crystal, symmetry, case, theory, remark, result
ordered Cd0.5Hg0.5Te, P3m1, "Bi-for-Te substitution (site 4 of 6), sublattice concentration 1/24", DFT-HSE06, doubtful: it includes the strain energy of another functional's geometry, energy of substitution 1.49 eV
Hf2Rh2Au, P4/mbm, "(101) surface, 10.3 Å film", BEEF-vdW, -, workfunction 3.97 eV
Ir, -, "(0001) thin film, ~13 Å thick, outermost Ir replaced by Pt", DFT-HSE06, -, workfunction 5.64 eV
NbCrGaC, P63mc, "(11-20) surface, 4.5 Å film", DFT-PBEsol, -, workfunction 3.79 eV
Au, Im-3m, "substitutional Co, sublattice concentration 1/32", DFT-PBEsol, doubtful, net spin magnetic moment per cell 1.772 Bohr magnetons
ZnMn6GeN2, P4/mmm, "neutral antisite N on the Zn sublattice, 40-site supercell", DFT-r2SCAN, doubtful: the cell's symmetry or starting geometry may have kept it from a lower structure, mean radial displacement of the defect's first coordination shell (positive outward) -0.103 Å; largest atomic shift in the host crystal 0.793 Å
In2ZnLaMg, I-4m2, "(100) facet, 6.7 Å thick layer", DFT-r2SCAN, -, workfunction 3.67 eV
cubic double perovskite TaAlSr2O6, -, "Cr-for-Al substitution, sublattice concentration 1/4", DFT-PBEsol, -, net spin magnetic moment per cell 2.999 Bohr magnetons; max. atomic spin moment ms 2.582 Bohr magnetons
Al2In4N3P3, Cm, "neutral N vacancy (2-fold site), 36-atom supercell, referenced to the pure elements", DFT (LDA), doubtful: it includes the strain energy of another functional's geometry, energy of formation 2.61 eV
Al4Cu2Ag, I4mm, "(100) facet, 6.9 Å thick layer", v2-sregTM, doubtful: the cell's symmetry or starting geometry may have kept it from a lower structure, DOS near EF (about ±0.2 eV) 0.380 states/eV per atom
CaLaAgSi3, Fmmm, "Sb substituting for Si (site 1 of 2), 1 in 12", DFT-r2SCAN, -, DOS near EF (about ±0.4 eV) 0.358 states/eV per atom
Bi2MnMgS4Br2, C2/m, "neutral Br vacancy, 30-site supercell", DFT-r2SCAN, "not the ground state; doubtful: the moment doesn't fit the electron count, so bands are partly filled on this k-mesh", net spin magnetic moment per cell 14.89 Bohr magnetons; max. atomic spin moment ms 4.489 Bohr magnetons
BaFeAl3, Pm-3m, "Mn substituting for Fe, 1 in 7", DFT-PBEsol, -, energy of substitution 0.40 eV
Co2ZrY2, Immm, "(100) facet, 5.6 Å thick layer", DFT-HSE06, -, workfunction 3.28 eV
Cs2Y2S3Te, P3m1, -, DFT-PBEsol, -, me* 0.48 mₑ
CuPt5, P4/mmm, "neutral Cu vacancy, Pt-rich case, periodic cell with 24 atoms", DFT-HSE06, doubtful: it includes the strain energy of another functional's geometry, energy of formation 1.35 eV
Te2As2S, R-3m, "sheet, 3 layers", r²SCAN+rVV10, -, me* 0.09 mₑ
Al3MnV12, Pmmm, "neutral Al vacancy (site 2 of 2), 32-site supercell", MS-PBEl, -, DOS near EF (about ±0.4 eV) 1.169 states/eV per atom
Co2Pt, I41/amd, "(001) surface, 16.4 Å film", MEAM (force field), -, specific surface energy 2.47 J/m²
Hf2Si, P-62m, "(10-10) surface, 12.5 Å film", vdW-DF2, doubtful: it includes the strain energy of another functional's geometry, specific surface energy 1.90 J/m²
Al3PdMg3Ge2, P-62m, "(10-10) facet, 11.7 Å thick layer", r²SCAN+rVV10, -, workfunction 3.93 eV
NbZr4C5, I4/mmm, -, SG4, -, DOS near EF (about ±0.4 eV) 0.225 states/eV per atom
Ni6CoGe, Cm, dopants on nearby sites, DFT-HSE06, "doubtful: the run may have ended in a false, metastable or unconverged electronic or spin state", DOS near EF (about ±0.4 eV) 0.248 states/eV per atom; electron spin polarization in an energy window around EF -13.04 %; net spin magnetic moment per cell 12.27 Bohr magnetons
V2TaTiO6, R3, "neutral interstitial Li, 40-site supercell", r²SCAN+rVV10, -, DOS near EF (about ±0.4 eV) 0.301 states/eV per atom; electron spin polarization in an energy window around EF -14.72 %; net spin magnetic moment per cell 19 Bohr magnetons; max. atomic spin moment ms 2.102 Bohr magnetons
GaNaO2, -, "(010) thin film, ~7 Å thick, outermost Na replaced by K", DFT-r2SCAN, -, theoretical minimum direct band gap 2.982 eV
SnAuCo2, Pmmm, "+1% biaxial strain in the (100) plane, {110} in the parent tetragonal cell", AM05, -, DOS near EF (about ±0.4 eV) 1.109 states/eV per atom; electron spin polarization in an energy window around EF -48.17 %; max. atomic spin moment ms 0.659 Bohr magnetons
ZrHf3Se6Te2, Cm, -, rVV10, -, DOS near EF (about ±0.4 eV) 0.192 states/eV per atom
Au3CuSn4, P-3m1, "Sb substituting for Sn (site 1 of 4), 1 in 24", DFT (LDA), doubtful: it includes the strain energy of another functional's geometry, energy of substitution 0.29 eV
Ag2CuAl, P2/m, -, DFT (LDA), -, DOS near EF (about ±0.4 eV) 0.289 states/eV per atom
MoF5, C2/c, "neutral F vacancy (site 2 of 3), 36-site supercell", rVV10, -, net spin magnetic moment per cell 7 Bohr magnetons; max. atomic spin moment ms 0.990 Bohr magnetons
Ni3Pd3AgBi, Amm2, -, PET-OMat-S (machine-learned potential), -, aggregate shear-wave velocity VS 1.934 km/s; θD from elastic constants 262.8 K
AlCo2Ir, -, "(110) thin film, ~7 Å thick", DFT-HSE06, -, total magnetic moment per atom 1.06 μ_B/atom